Ni on Y's site in cubic Y2O3 (Ia-3) (on the Y site with 6 O neighbours at a mean 2.28 Å, net spin 1 μB at charge -2 and 0 μB at charge -3, in a metastable form at charge -3) was studied in HISS (remark: it has rearranged away from the named sites; a lower electronic state was found; one charge would lose its carrier to a band; one vibration describes it poorly; the host also self-traps holes; such values missed their lab check), where its luminescence band width at 0 K for capture of a hole by the defect with charge -3 equals 0.46 eV.
Ti on the Hf site in zircon-type HfSiO4 (N↑ − N↓ equivalent to 0 μB at q = 0 and 1 μB at q = -1) was studied in HISS (remark: such values missed their lab check), where its full width at half maximum of the emission band at 0 K for electron capture at charge 0 equals 0.62 eV and its luminescence band width at 0 K for capture of a hole by the defect with charge -1 equals 0.59 eV.
Cr on the B site in cubic BN (N↑ − N↓ equivalent to 2 μB at q = +1 and 3 μB at q = 0) was studied in DFT-HSE06 (remark: such values missed their lab check), where its luminescence band width at 0 K for capture of a hole by the defect with charge 0 equals 0.55 eV.
Within HISS, Mg on the Hf site paired with an O vacancy in m-HfO2 (O site in a shell of 3 Hf, mean radius 2.08 Å, charge states -1 and -2 with net moments of 1 μB and 0 μB respectively, the -2 state being metastable) (remark: the host also self-traps holes; such values missed their lab check) is found to have a luminescence band width at 0 K for capture of a hole by the defect with charge -2 of 0.52 eV.
Substitutional Al paired with Cr in an interstitial position in diamond cubic Si (Fd-3m, no. 227) (N↑ − N↓ equivalent to 4 μB at q = +1 and 5 μB at q = 0) was studied in DFT-r2SCAN (remark: such values missed their lab check), where its full width at half maximum of the emission band at 0 K for electron capture at charge +1 equals 0.09 eV and its luminescence band width at 0 K for capture of a hole by the defect with charge 0 equals 0.06 eV.
Within DFT-HSE06, Ta on the Hf site in ordered Hf0.5Zr0.5O2 (Pc, no. 7) (N↑ − N↓ equivalent to 1 μB at q = -2 and 0 μB at q = -3) (remark: one charge is never the lowest (negative U); the host also self-traps holes; such values missed their lab check) is found to have a luminescence band width at 0 K for capture of a hole by the defect with charge -3 of 0.38 eV.
Within DD-r2SCAN, an O vacancy in ZrSiO4 (I4_1/amd, no. 141) (net spin moment: 1 μB for charge -1, 0 μB for charge -2, metastable defect configuration for charge -1) (remark: the spin is unsure; a lower electronic state was found; such values missed their lab check) is found to have a luminescence band width at 0 K for capture of a hole by the defect with charge -2 of 0.52 eV.
B on Si's site next to Mg on Si's site in 4H-SiC (P63mc) (on the quasi-cubic site of Si and the quasi-cubic site of Si, net spin 2 μB at charge +1 and 3 μB at charge 0) was studied in HISS (remark: the spin is unsure; a lower electronic state was found; such values missed their lab check), where its full width at half maximum of the emission band at 0 K for electron capture at charge +1 equals 0.31 eV.
A vacancy of Cu in Cu2O (Pn-3m) (net spin 1 μB at charge 0 and 0 μB at charge -1, in a metastable form at charge 0) was studied in HISS (remark: such values missed their lab check), where its full width at half maximum of the emission band at 0 K for electron capture at charge 0 equals 0.14 eV and its luminescence band width at 0 K for capture of a hole by the defect with charge -1 equals 0.13 eV.
Si on Al's site next to a vacancy of N in wurtzite AlN (P63mc) (net spin 1 μB at charge +1 and 0 μB at charge 0) was studied in HISS (remark: such values missed their lab check), where its full width at half maximum of the emission band at 0 K for electron capture at charge +1 equals 0.54 eV and its luminescence band width at 0 K for capture of a hole by the defect with charge 0 equals 0.56 eV.
Cu on the Mg site in MgO (magnesium oxide) (Fm-3m, no. 225) (N↑ − N↓ equivalent to 2 μB at q = +1 and 1 μB at q = 0) was studied in HISS (remark: such values missed their lab check), where its full width at half maximum of the emission band at 0 K for electron capture at charge +1 equals 0.75 eV.
Sn on the In site paired with an O vacancy in bixbyite In2O3 (at the In site with 6 O neighbors (average distance 2.19 Å), spin moment 1 μB in the +2 charge state and 0 μB in the +1 charge state) was studied in DD-r2SCAN (remark: one charge is never the lowest (negative U); the pair isn't bound at some charges; the host also self-traps holes; such values missed their lab check), where its luminescence band width at 0 K for capture of a hole by the defect with charge +1 equals 0.44 eV.
Substitutional S paired with a monovacancy in diamond (C) (N↑ − N↓ equivalent to 0 μB at q = 0 and 1 μB at q = -1) was studied in DFT-HSE06 (remark: such values missed their lab check), where its full width at half maximum of the emission band at 0 K for electron capture at charge 0 equals 0.33 eV and its luminescence band width at 0 K for capture of a hole by the defect with charge -1 equals 0.33 eV.
Within DFT-r2SCAN, Co on the Sn site in rutile SnO2 (net spin moment: 1 μB for charge 0, 2 μB for charge -1, metastable defect configuration for charge -1) (remark: a lower electronic state was found; such values missed their lab check) is found to have a luminescence band width at 0 K for capture of a hole by the defect with charge -1 of 0.49 eV.
Within DFT-HSE06, vanadium on the Al site in α-Al2O3 (R-3c, no. 167) (N↑ − N↓ equivalent to 0 μB at q = +2 and 1 μB at q = +1) (remark: such values missed their lab check) is found to have a full width at half maximum of the emission band at 0 K for electron capture at charge +2 of 0.77 eV.
Ti on the Zn site in zinc-blende ZnSe (F-43m, no. 216) (N↑ − N↓ equivalent to 0 μB at q = +2 and 1 μB at q = +1) was studied in DD-r2SCAN (remark: such values missed their lab check), where its full width at half maximum of the emission band at 0 K for electron capture at charge +2 equals 0.24 eV.
Cu on the In site in zinc-blende InP (F-43m, no. 216) (N↑ − N↓ equivalent to 2 μB at q = 0 and 1 μB at q = -1) was studied in DD-r2SCAN (remark: such values missed their lab check), where its full width at half maximum of the emission band at 0 K for electron capture at charge 0 equals 0.11 eV and its luminescence band width at 0 K for capture of a hole by the defect with charge -1 equals 0.10 eV.
As on the N site paired with B on the Ga site in wurtzite GaN (P6_3mc, no. 186) (N↑ − N↓ equivalent to 1 μB at q = +1 and 0 μB at q = 0) was studied in HISS (remark: such values missed their lab check), where its full width at half maximum of the emission band at 0 K for electron capture at charge +1 equals 0.54 eV.
Within DD-r2SCAN, Fe on Ga's site next to interstitial H in beta-Ga2O3 (C2/m) (on the Ga site with 6 O neighbours at a mean 2.00 Å, net spin 5 μB at charge +1 and 4 μB at charge 0, in a metastable form at charge +1) (remark: the host also self-traps holes; such values missed their lab check) is found to have a luminescence band width at 0 K for capture of a hole by the defect with charge 0 of 0.56 eV.
Within DFT-HSE06, Cr on Ge's site in rutile GeO2 (P42/mnm) (net spin 1 μB at charge +1 and 2 μB at charge 0) (remark: such values missed their lab check) is found to have a full width at half maximum of the emission band at 0 K for electron capture at charge +1 of 0.59 eV.
Within DD-r2SCAN, Cu on the Zr site in monoclinic ZrO2 (P2_1/c, no. 14) (N↑ − N↓ equivalent to 1 μB at q = -2 and 0 μB at q = -3) (remark: the host also self-traps holes; such values missed their lab check) is found to have a luminescence band width at 0 K for capture of a hole by the defect with charge -3 of 0.53 eV.
Zr on the Si site paired with an O vacancy in low quartz (SiO2) (N↑ − N↓ equivalent to 0 μB at q = 0 and 1 μB at q = -1) was studied in DD-r2SCAN (remark: such values missed their lab check), where its full width at half maximum of the emission band at 0 K for electron capture at charge 0 equals 0.60 eV and its luminescence band width at 0 K for capture of a hole by the defect with charge -1 equals 0.62 eV.
Within HISS, B on the Si site paired with a Si vacancy in zinc-blende Si0.5Ge0.5 (F-43m, no. 216) (atomically ordered alloy, net magnetization 2 μB/cell (q = -1), 1 μB/cell (q = -2)) (remark: the spin is unsure; the pair isn't bound at some charges; such values missed their lab check) is found to have a full width at half maximum of the emission band at 0 K for electron capture at charge -1 of 0.04 eV and a luminescence band width at 0 K for capture of a hole by the defect with charge -2 of 0.12 eV.
Within DFT-HSE06, Pt on the Ga site in zinc-blende GaP (F-43m, no. 216) (N↑ − N↓ equivalent to 0 μB at q = -1 and 1 μB at q = -2) (remark: the spin is unsure; a lower electronic state was found; such values missed their lab check) is found to have a full width at half maximum of the emission band at 0 K for electron capture at charge -1 of 0.13 eV.
Within DFT-r2SCAN, Ge on the La site in A-La2O3 (net spin moment: 1 μB for charge 0, 0 μB for charge -1, metastable defect configuration for charge 0) (remark: one charge is never the lowest (negative U); the host also self-traps holes; such values missed their lab check) is found to have a luminescence band width at 0 K for capture of a hole by the defect with charge -1 of 0.46 eV.
Os on the Ti site in rutile (TiO2) (N↑ − N↓ equivalent to 1 μB at q = +3 and 2 μB at q = +2) was studied in HISS (remark: depends on the cell's size; such values missed their lab check), where its full width at half maximum of the emission band at 0 K for electron capture at charge +3 equals 0.50 eV.
Be on the Ga site paired with an As vacancy in ZB GaAs (N↑ − N↓ equivalent to 0 μB at q = +2 and 1 μB at q = +1) was studied in HISS (remark: one charge is never the lowest (negative U); such values missed their lab check), where its full width at half maximum of the emission band at 0 K for electron capture at charge +2 equals 0.13 eV and its luminescence band width at 0 K for capture of a hole by the defect with charge +1 equals 0.20 eV.
Substitutional As paired with a monovacancy in diamond-cubic Ge (N↑ − N↓ equivalent to 1 μB at q = 0 and 0 μB at q = -1) was studied in DFT-HSE06 (remark: the spin is unsure; depends on the cell's size; such values missed their lab check), where its full width at half maximum of the emission band at 0 K for electron capture at charge 0 equals 0.08 eV and its luminescence band width at 0 K for capture of a hole by the defect with charge -1 equals 0.05 eV.
Ge on the Cd site in zinc-blende CdTe (N↑ − N↓ equivalent to 0 μB at q = +2 and 1 μB at q = +1) was studied in HISS (remark: such values missed their lab check), where its full width at half maximum of the emission band at 0 K for electron capture at charge +2 equals 0.19 eV and its luminescence band width at 0 K for capture of a hole by the defect with charge +1 equals 0.17 eV.
Te on the O site in B4 ZnO (N↑ − N↓ equivalent to 1 μB at q = +1 and 0 μB at q = 0) was studied in DD-r2SCAN (remark: such values missed their lab check), where its full width at half maximum of the emission band at 0 K for electron capture at charge +1 equals 0.38 eV and its luminescence band width at 0 K for capture of a hole by the defect with charge 0 equals 0.35 eV.
Within DD-r2SCAN, W on In's site next to interstitial O in InGaZnO4 (P2/m) (with its cations ordered, on the In site with 6 O neighbours at a mean 2.19 Å, net spin 0 μB at charge +3 and 1 μB at charge +2, in a metastable form at charge +2) (remark: one charge is never the lowest (negative U); such values missed their lab check) is found to have a luminescence band width at 0 K for capture of a hole by the defect with charge +2 of 0.42 eV.
Ti on the Si site paired with a N vacancy in beta-Si3N4 (P6_3/m, no. 176) (at the N site with 3 Si neighbors (average distance 1.73 Å), spin moment 0 μB in the +1 charge state and 1 μB in the 0 charge state) was studied in HISS (remark: such values missed their lab check), where its full width at half maximum of the emission band at 0 K for electron capture at charge +1 equals 0.58 eV and its luminescence band width at 0 K for capture of a hole by the defect with charge 0 equals 0.58 eV.